rearranged, initially bare β-Ga2O3(010) with 5.1 O/nm² each replaced by 2 Cl, removal of one surface atom as GaCl3(g), 1.37 nm² cell | rev-vdW-DF2//r²SCAN+rVV10 (remark: not checked against measurements; a rebuilt layer, which a real surface needn't reach; an upper bound) | lowest-energy removal cost among the sites examined, any ligands taken off the surface 1.88 eV
cubic trinickel silicide (Pm-3m), slip by 1/2[110] on (001), between atomic planes 1.73 Å apart | RPBE on r²SCAN geometries (remark: not checked against measurements) | unstable stacking-fault energy, relaxed only along the normal 1372 mJ/m² | generalised stacking fault energy at complete slip, with relaxation restricted to the normal direction 548 mJ/m²
Si46N32C26H28 model of a-SiCN:H at 21 at% H, one Ar atom, at one cell's bottleneck, in a ring of 6 Si, 3 C and 3 N atoms, centred 0.64 Å from the nearest atom of the undisturbed glass, closest contact Ar to H 2.30 Å | r²SCAN+rVV10 (remark: not checked against measurements; the glass is a bond-switching model; bonds of the glass change) | energy barrier for permeation from the gas phase to the highest saddle point on the most favourable path through the glass 4.32 eV | diffusion barrier (highest point on the lowest-barrier path through the glass, relative to the lowest-energy site) 4.58 eV | ZPE correction to the permeation barrier 0.04 eV
the gas-phase reaction H2O + SiF(OSiH3)3 → HF + Si(OH)(OSiH3)3, second reactant: a molecular model of a fluoride; surface modeled: silica | transition-state theory with Eckart tunneling on PW6B95-D3(BJ)//ωB97X-D3(BJ) (remark: not checked against measurements) | log10 k_HPL at 100 °C (k in cm³/molecule/s) -29.4 | log10 k_HPL at 200 °C (k in cm³/molecule/s) -26.2 | log10 k_HPL at 300 °C (k in cm³/molecule/s) -24.0 | log10 k_HPL at 400 °C (k in cm³/molecule/s) -22.4
one Ni atom on free-standing pristine monolayer 1H-NbS2 | rev-vdW-DF2 (remark: not checked against measurements) | penetration barrier through the sheet from the landing site 2.43 eV
substitutional chlorine impurity on a host site 4.5 Å below the stepped (211) face of rhodium | RPBE on rescaled rev-vdW-DF2 geometries (remark: the same calculation in rev-vdW-DF2 missed its lab check on pure metals) | substitution energy of Cl for Rh (Cl referenced to gas-phase HCl minus ½ H2, Rh to solid Rh) 3.97 eV
volume diffusion of Cl in BCC Mo | DFT (PBEsol) (remark: the same calculation in r2SCAN missed its lab check) | migration barrier of the Cl interstitial or interstitialcy 0.06 eV
reaction of aqueous HF with GeH(SiH3)2-H (a cluster model of SiGe) that breaks the Ge-H bond, 3 further explicit waters, etchant at 1 mol/L, direct path with no adduct | PBE0-D3(BJ)/SMD//B3LYP-D4 (remark: this method missed its lab check; the change with temperature is unreliable; ωB97M-V's barriers for Ge and SiGe are far above those from measured etch rates) | decadic logarithm of the Eyring–Polanyi rate per bond in s⁻¹ at 80 °C with etchant at 1 mol dm⁻³ -9.8
cubic boron monophosphide, molybdenum replacing boron (Mo_B), charge +1, 2 unpaired electrons | HSE06 (partly with r²SCAN force constants) + T-matrix (remark: not checked against measurements; leaves out scattering by the defect's spin or reorientation; from a small supercell, whose images affect the defect strongly) | phonon frequency at the scattering resonance 3.0 THz
amorphous InGaZnO4, O atom (neighbours Ga at 1.87 Å (which has 4 O), Ga at 1.92 Å (3 O), In at 2.32 Å (6 O); 2.63 Å from the defect) at interstitial H (charge -1; as H on metal; nearest metals Ga at 1.6 Å, Zn at 2.0 Å, Ga at 2.8 Å, In at 3.0 Å and Ga at 3.3 Å) | HSE06 on r²SCAN geometries (remark: such values missed their lab check; a learned potential made the glass; usually not the lowest form at this charge; includes a lasting rearrangement of the glass) | ¹⁷O quadrupolar coupling constant C_Q 5.33 MHz | electric-field-gradient (EFG) asymmetry η 0.44
orthorhombic Ba2BiSb2 (Immm), r2SCAN structure, axes a < b < c | LAK + Boltzmann transport with a constant mean free path (remark: the same calculation in r2SCAN missed its lab check; without dispersion, so weakly bound layers or chains may lie too far apart; a component's sign depends on the scattering that is assumed; so anisotropic that a polycrystal's value can lie far from the mean) | ordinary Hall coefficient for B ∥ a and ωcτ ≪ 1 at 295 K (RH < 0 for electrons) 1.09 ×10⁻¹⁰ m³/C | normal Hall coefficient at 295 K (low field along b, negative for n-type conduction) 27.6 ×10⁻¹⁰ m³/C | normal Hall coefficient at 295 K in a weak magnetic field parallel to c (negative for n-type conduction) 8.86 ×10⁻¹⁰ m³/C | ordinary RH at 295 K (low-field limit, directional average, negative if electron-like) 12.5 ×10⁻¹⁰ m³/C
Si-H bond cleavage in Si(SiH3)F2-H (Si cluster model) by aqueous F⁻, 3 further explicit waters, etchant at 1 mol/L, associative path | PBE0-D3(BJ)/SMD//B3LYP-D4 (remark: this method missed its lab check; the change with temperature is unreliable) | decadic logarithm of the Eyring–Polanyi rate per bond in s⁻¹ at 80 °C with etchant at 1 mol dm⁻³ -1.0
amorphous oxide with a metal composition of In:Ga:Zn = 3:1:2, O atom (neighbours Ga at 1.83 Å (which has 4 O), Ga at 2.02 Å (4 O), Zn at 2.12 Å (4 O), In at 2.14 Å (5 O); 1.69 Å from the defect) at an O vacancy (charge +2; the missing O was bonded to 1 In, 1 Ga and 2 Zn; nearest metals Ga at 1.9 Å, In at 2.4 Å, Zn at 2.4 Å, Zn at 2.9 Å and Zn at 3.0 Å) | LAK on r²SCAN geometries (remark: such values missed their lab check; a learned potential made the glass; includes a lasting rearrangement of the glass; the sign means little, as η is near 1) | ¹⁷O quadrupolar coupling constant C_Q -2.61 MHz | electric-field-gradient (EFG) asymmetry η 0.76
reaction Ru(PhEt)(chd)* → Ru(chd)* + PhEt* on Ru(0001) precovered with 10.1 H per nm², 1.59 nm² cell, PhEt: ethylbenzene, chd: 1,3-cyclohexadiene | harmonic transition-state theory on RPBE//rev-vdW-DF2 (remark: the search may have missed a lower arrangement of the layer; the path may rise further; only an estimate, as no saddle converged; may be too fast, as any rise to the separated fragments isn't counted; the reactant is unbound in this method, so this means little) | log₁₀ of the forward rate constant kf (s⁻¹) at 200 °C -2.8 | log₁₀ of the forward rate constant kf (s⁻¹) at 300 °C -0.1 | log₁₀ of the forward rate constant kf (s⁻¹) at 400 °C 1.8
the gas-phase ion-pair formation e⁻ + RhCp(CO)(PF3) → RhCp(CO)⁺ + PF3⁻ + e⁻ | ωB97M-V//ωB97X-D3(BJ) (remark: not checked against measurements) | thermochemical threshold at 0 K 9.38 eV
cubic Ta3Ni2Si (Fd-3m), r2SCAN structure | HSE06 + Boltzmann transport with a constant mean free path (remark: the same calculation in r2SCAN missed its lab check; the mean Hall coefficient's sign depends on the scattering that is assumed) | ordinary RH (295 K, B → 0) -7.17 ×10⁻¹⁰ m³/C
isolated neutral Al–Br atom pair, lowest electronic state found, head-on collision, by centre-of-mass energy | scalar-relativistic CCSD(T) (remark: not checked against measurements) | classical turning point at 1 eV 1.674 angstrom | classical turning point at 3 eV 1.611 angstrom | classical turning point at 10 eV 1.466 angstrom | classical turning point at 30 eV 1.255 angstrom | classical turning point at 100 eV 0.955 angstrom | classical turning point at 300 eV 0.709 angstrom
Zn-Ta co-doped h-BN-like GaN (33.3% Zn, 16.7% Ta of cation sites), constrained to be planar, stress-free, one quasi-random Ga24Zn16Ta8N48 cell | r²SCAN+rVV10 | effective coordination number of gallium 3.9 | mean Ga bond length 1.969 angstrom | effective coordination number of tantalum 4.3 | mean Ta bond length 1.992 angstrom | effective coordination number of zinc 3.5 | mean Zn bond length 2.019 angstrom
gaseous IrH, name: iridium monohydride | ωB97M-V without VV10//ωB97X-D3(BJ) | dipole moment μ 1.66 D
the gas-phase dissociative ionization e⁻ + SiFBrI2 → SiFI2 + Br⁺ + 2 e⁻ | r²SCAN-D4//ωB97X-D3(BJ) (remark: not checked against measurements) | thermochemical threshold at 0 K 15.52 eV
O in an interstitial site at the coincidence boundary between WSi2(110) (tetragonal) and SiC(111) (3C polytype, Si-terminated), one solute atom per 0.71 nm², matched at 4:9 surface cells, rotated by 0.2°, SiC strained by -1.7% and -2.5% | RPBE (remark: the same calculation in r2SCAN missed its lab check; an idealized interface, with no sites tried inside the SiC) | Rice-Wang strengthening energy per solute atom (positive = strengthening, negative = embrittling), solute remaining on the WSi2 surface -0.59 eV
amorphous oxide with a metal composition of In:Ga:Zn = 5:1:6, Zn atom (with a share of the trapped electrons; neighbours O at 1.97, 2.01 and 2.03 Å; nearest metal In at 2.56 Å; 4.76 Å from the defect) at interstitial H (charge -1; as a hydroxyl; nearest metals In at 2.2 Å, Zn at 2.4 Å, Zn at 2.5 Å, In at 2.5 Å and In at 2.9 Å) | r2SCAN meta-GGA (remark: a learned potential made the glass; metals trap two of the electrons, and in HSE06 such forms are almost never as stable as charge +1; includes a lasting rearrangement of the glass) | excess s-electron population in the atomic sphere over that of the same atom in the absence of the defect 0.08
tetragonal (P42/nmc) Hf0.5Zr0.5O2 with Ba on 3.12% of the cation sites and compensating vacancies on 1.56% of the O sites, clamped to the polar phase's (111) plane at 0% biaxial strain, in its own lowest orientation, one quasi-random Zr16Hf15BaO63 cell | r²SCAN+rVV10 (remark: this method missed its lab check; the tetragonal cell is distorted, and is tetragonal only on average) | one third of the trace of the static dielectric tensor at fixed strain 34.4 | static permittivity normal to the film at fixed strain, with its fourfold axis at about 55° to the film's normal 31.5 | lowest principal static κ at fixed strain 27.4 | middle eigenvalue of the static dielectric tensor at fixed strain 33.1 | highest principal component of the static clamped-strain permittivity 42.5
amorphous SiO2 surface with an OH density of 4.1 nm⁻², reaction Ru(C6H6)(chd) → Ru(C6H6)* + chd (Ru(C6H6)(chd) = (benzene)(1,3-cyclohexadiene)ruthenium) at a full inhibitor layer of acetic acid (bound by AcOH + OH* → C2H3O2* + H2O; 3.4 per nm²), 1.45 nm² cell, gas at 10 Pa | transition-state theory on optB88-vdW//r²SCAN+rVV10 (remark: not checked against measurements; from a constrained structure, not a true saddle; one patch of a glass that a learned potential made; the constraint may raise the top; the products lie above the transition state; the slab has a lower form; with estimated vibrations) | activation energy for reaction out of the adsorbed state from the Arrhenius equation at 250 °C 2.78 eV | log10 of the rate constant from the adsorbed state in s⁻¹ at 250 °C -14.0 | log10 of the reaction probability at 250 °C -23.8
hydroxylated m-ZrO2(-111) with 4.5 × 10¹⁴ bridging OH/cm², inhibitor layer of butanethiol (bound by BuSH + OH* → C4H9S* + H2O), 1.33 nm² cell | HSE06-D3(BJ)//r²SCAN+rVV10 (remark: r2SCAN+rVV10 missed its lab check on layers' densities and losses) | reaction energy per newly adsorbed molecule as the surface density rises from 0 to 0.8 molecules/nm² -0.70 eV | reaction energy per newly adsorbed molecule as the surface density rises from 0.8 to 1.5 molecules/nm² -0.72 eV | reaction energy per newly adsorbed molecule as the surface density rises from 1.5 to 2.3 molecules/nm² -0.68 eV | reaction energy per newly adsorbed molecule as the surface density rises from 2.3 to 3 molecules/nm² -0.24 eV | reaction energy per newly adsorbed molecule as the surface density rises from 3 to 3.8 molecules/nm² -0.04 eV
zinc monoxide, palladium interstitial (Pd_i), with the pure elements as reservoirs | r²SCAN with HSE06 band edges (remark: a lower state may be missing; not checked against measurements) | defect formation enthalpy with the Fermi energy at midgap 3.57 eV | most stable charge state with the Fermi level at midgap 1 e
gaseous bis(trimethylsilyl)selenium (Se(SiMe3)2), Se atom (bonded to 2 Si), isolated molecule | RPBE ΔSCF on r²SCAN+rVV10 geometries (remark: its lab check passed, but lacked some of these elements; its calibration, in a metal, may not carry over) | Se 3d5/2 binding energy (referenced to the vacuum level, calibrated to one measured line) 59.68 eV
clean Si(111)-2×2 with adatoms, band of the Si-H stretch of SiH3 bonded to Si (one mode per cell) at the reacting site after the step Si2H6(g) → Si2H5* + H* (at an adatom and the nearest rest atom (bare Si and bare Si)), 1.5 nm² cell | rev-vdW-DF2 (remark: the product may have lower forms) | harmonic frequency ω 2131 cm⁻¹
gaseous Al(CH3)F2, 10 Pa in 100 Pa of N2 | unimolecular rate theory on CCSD(T)//PBE0-D3(BJ) (remark: the same calculation in ωB97M-V missed its lab check on main-group rates) | decadic logarithm of the maximum total rate coefficient for single-step unimolecular decomposition in s⁻¹ at 100 °C -31.9 | decadic logarithm of the maximum total rate coefficient for single-step unimolecular decomposition in s⁻¹ at 200 °C -21.5 | decadic logarithm of the maximum total rate coefficient for single-step unimolecular decomposition in s⁻¹ at 300 °C -14.9 | decadic logarithm of the maximum total rate coefficient for single-step unimolecular decomposition in s⁻¹ at 400 °C -10.3 | lower bound on decomposition temperature T_dec, defined by a total one-step unimolecular rate of 0.01 s⁻¹ 755 °C
gaseous Si(SiMe3)Cl3, name: trichloro(trimethylsilyl)silane | ωB97M-V//ωB97X-D3(BJ) (remark: not checked against measurements) | adiabatic electron affinity Eea 0.39 eV | anion vertical electron detachment energy (VEDE) 2.51 eV
Si36N22C28H54 model of a-SiCN:H at 39 at% H, reaction Si-N + NH3 → Si-NH2 + H-N of one molecule with one Si-N bond, at one 1.77 Å bond picked for a low transition state, with the attacked Si bonded to 3 N and 1 C, and the leaving N to 3 Si at angles of 118° and 122° to the bond | r²SCAN on r²SCAN+rVV10 geometries (remark: the same calculation in r2SCAN+rVV10 missed its lab check on reaction energies; the glass is a bond-switching model) | reaction energy relative to the gas-phase molecule and the pristine glass (negative = exothermic) -0.28 eV
nitrogen incorporated in place of oxygen in an amorphous In-Zn-O network (In-to-Zn ratio of 1 to 5), at an O site originally bonded to Zn at 2.00 Å, Zn at 2.11 Å, In at 2.15 Å, In at 2.21 Å, Fermi level at the conduction band minimum, against ½N2 and ½O2 | HSE06 hybrid DFT (remark: a learned potential made the glass; not checked against measurements, and a related check on crystals missed; one site in one model) | E_f (q = +1) 4.98 eV | E_f (q = -1) 4.23 eV